When O on P's site next to O on P's site in zinc-blende InP (space group F-43m) (charge 0, C2v symmetry, local vibrational mode: the highest of 5, shared by the defect's O and O) is calculated with DFT (r2SCAN), the mode kinetic energy fraction on the second of the defect's two O atoms is 0.51, the fractional contribution of one of the defect's two oxygen atoms to the kinetic energy of the mode is 0.41 and the tilt of the oscillation direction away from ⟨111⟩ for the other O atom of the defect complex is 16 degrees.
We ran DFT (r2SCAN) on the F_i–In_Ga center in gallium nitride (charge -1, Cs symmetry, local vibrational mode: the 4th highest of 7 found about its light atoms, mostly of atoms other than the defect's F, in a phonon gap) (remark: further local modes may be missing) and found that its normalized kinetic energy distribution (KED) weight in the mode for a neighboring N atom 2.33 Å away from the defect's F is 0.22, its fraction of the mode's kinetic energy on an N atom 2.32 Å from the defect's F (larger fraction of 2 such atoms) is 0.17 and its fractional contribution to the mode's kinetic energy from the smaller contributor of 2 nitrogen atoms 2.32 Å from the defect's fluorine is 0.14.
When the Si_Zr–Ge_Zr center in monoclinic zirconia (space group P2_1/c, No. 14) (charge 0, C1 symmetry, local vibrational mode: the highest of 2, mainly a stretch of O-Si) is calculated with DFT (r2SCAN), the normalized kinetic energy distribution (KED) weight in the mode for a neighboring O atom 1.64 Å away from the defect's Si is 0.70, the fraction of the mode's kinetic energy localized on the defect's Si atom is 0.20 and the normalized kinetic energy distribution (KED) weight in the mode for a neighboring O atom 1.71 Å away from the defect's Si is 0.05.
When Al on Si's site next to a vacancy of N in β-Si3N4 (space group P63/m) (charge -1, Cs symmetry, local vibrational mode: the 2nd highest of 2, mostly of atoms other than the defect's Al, in a phonon gap) is calculated with DFT (r2SCAN), the modal KE fraction (nearby Si, 3rd highest value of 3) is 0.02.
We ran DFT (r2SCAN) on Mg on Ga's site next to O on As's site in zinc-blende GaAs (space group F-43m) (charge -2, Cs symmetry, local vibrational mode: the 2nd highest of 3, shared by the defect's O and Mg) and found that its fraction of the mode's kinetic energy localized on the defect's O atom is 0.75, its fraction of the mode's kinetic energy localized on the defect's Mg atom is 0.21 and its angle of the mode eigenvector to a ⟨100⟩ axis at the defect's oxygen atom is 24 degrees.
When interstitial C in C (space group Fd-3m) (charge -1, D2 but nearly D2d symmetry, local vibrational mode: the highest of 2, mainly a stretch of C-C) is calculated with DFT (r2SCAN), the fraction of the mode's kinetic energy localized on the defect's C atom is 0.52, the E_kin(atom)/E_kin(mode) for one C at 1.29 Å from the defect C is 0.46 and the angle of the mode eigenvector to a ⟨100⟩ axis at the defect's carbon atom is 2 degrees.
We ran DFT (r2SCAN) on C_i in 3C-silicon carbide (3C polytype, charge +1, D2 but nearly D2d symmetry, local vibrational mode: the only one, mainly a stretch of C-C) and found that its fraction of the mode's kinetic energy localized on the defect's C atom is 0.50, its E_kin(atom)/E_kin(mode) for one C at 1.31 Å from the defect C is 0.50 and its angle of the mode eigenvector to a ⟨100⟩ axis at the defect's carbon atom is 1 degrees.
When the Si_Y–N_O center in cubic yttrium oxide (charge +2, C1 symmetry, local vibrational mode: the highest of 5, shared by the defect's Si and N) is calculated with DFT (r2SCAN), the fraction of the mode's kinetic energy localized on the defect's N atom is 0.60, the fraction of the mode's kinetic energy localized on the defect's Si atom is 0.33, the normalized kinetic energy distribution (KED) weight in the mode for a neighboring O atom 1.67 Å away from the defect's Si is 0.04 and the angle of the mode eigenvector to a ⟨110⟩ axis at the defect's nitrogen atom is 17 degrees.
We ran DFT (r2SCAN) on the N_O–C_O center in beta-gallium oxide (charge +1, at a 3-fold site of O, C1 symmetry, local vibrational mode: the highest of 2, mainly a stretch of N-C) and found that its fraction of the mode's kinetic energy localized on the defect's C atom is 0.55 and its fraction of the mode's kinetic energy localized on the defect's N atom is 0.44.
When the Sn_Zn–Al_Zn center in zinc oxide (charge +1, Cs symmetry, local vibrational mode: the 4th highest of 7, mostly of atoms other than the defect's Al) is calculated with DFT (r2SCAN) (remark: the structure may be metastable in r2SCAN), the normalized kinetic energy distribution (KED) weight in the mode for a neighboring O atom 1.79 Å away from the defect's Al is 0.36, the fraction of the mode's kinetic energy on an O atom 1.78 Å from the defect's Al (larger fraction of 2 such atoms) is 0.26, the fractional contribution to the mode's kinetic energy from the smaller contributor of 2 oxygen atoms 1.78 Å from the defect's aluminum is 0.23, the fraction of the mode's kinetic energy localized on the defect's Al atom is 0.08 and the normalized kinetic energy distribution (KED) weight in the mode for a neighboring O atom 1.76 Å away from the defect's Al is 0.02.
We ran DFT (r2SCAN) on the Si_In–F_O center in bixbyite indium oxide (charge +2, C1 symmetry, local vibrational mode: the highest of 5, mainly a stretch of O-Si) and found that its normalized kinetic energy distribution (KED) weight in the mode for a neighboring O atom 1.67 Å away from the defect's Si is 0.57, its fraction of the mode's kinetic energy localized on the defect's Si atom is 0.37 and its angle of the mode eigenvector to a ⟨111⟩ axis at the defect's silicon atom is 12 degrees.
We ran DFT (r2SCAN) on a vacancy of Se next to interstitial H in 2H-WSe2 (space group P63/mmc) (2H polytype, at the measured lattice, charge 0, Cs symmetry, local vibrational mode: the 3rd highest of 3, a bend or wag of H across its bonds to W and W) and found that its fraction of the mode's kinetic energy localized on the defect's H atom is 0.97 and its tilt of the defect H atom's oscillation direction away from the c-axis is 74 degrees.